{"formula": "KNa3Ga4Te8", "sg": "Cc", "xc": "r²SCAN+rVV10", "magnetization M [μ_B/atom]": 0.00}
{"formula": "Pb3BiIr4O14", "sg": "C2/m", "xc": "DFT (r2SCAN)", "remark": "the magnetic order is undecided", "magnetization M [μ_B/atom]": 0.03}
{"formula": "Mg2HfZrO6", "sg": "R3", "xc": "DFT (r2SCAN)", "magnetization M [μ_B/atom]": 0.00}
{"formula": "Ba2TaGaAs4", "sg": "I-4", "xc": "hybrid DFT (HSE06)", "magnetization M [μ_B/atom]": 0.00}
{"formula": "Pd8Be", "sg": "Fm-3m", "xc": "DFT (r2SCAN)", "magnetization M [μ_B/atom]": 0.00}
{"formula": "In2Ta3S6", "sg": "P-62m", "xc": "DFT (r2SCAN)", "magnetization M [μ_B/atom]": 0.00}
{"formula": "Zn3Ga", "sg": "P63/mmc", "xc": "DFT (r2SCAN)", "magnetization M [μ_B/atom]": 0.00}
{"formula": "Cu4Al3Te7", "sg": "Cmc21", "xc": "DFT (r2SCAN)", "magnetization M [μ_B/atom]": 0.00}
{"formula": "Sc3SiSb", "sg": "I4/mmm", "xc": "DFT (r2SCAN)", "remark": "the magnetic order is undecided", "magnetization M [μ_B/atom]": 0.04}
{"formula": "titanium dioxide (TiO2)", "sg": "I4/mmm", "xc": "hybrid DFT (HSE06)", "magnetization M [μ_B/atom]": 0.00}
{"formula": "magnesium orthogermanate (Mg2GeO4)", "sg": "P4122", "xc": "hybrid DFT (HSE06)", "magnetization M [μ_B/atom]": 0.00}
{"formula": "Ca4InO", "sg": "Cmcm", "xc": "rev-vdW-DF2", "magnetization M [μ_B/atom]": 0.00}
{"formula": "Ac4FeAl3O12", "sg": "Im-3m", "xc": "r²SCAN+U", "magnetization M [μ_B/atom]": 0.00}
{"formula": "Cs2TaNiAs2", "sg": "P-4m2", "xc": "r²SCAN+rVV10", "magnetization M [μ_B/atom]": 0.11}
{"formula": "ZnH4As2O8", "sg": "Fdd2", "xc": "DFT (r2SCAN)", "magnetization M [μ_B/atom]": 0.00}
{"formula": "Ca11Sb12O41", "sg": "P3m1", "xc": "hybrid DFT (HSE06)", "magnetization M [μ_B/atom]": 0.00}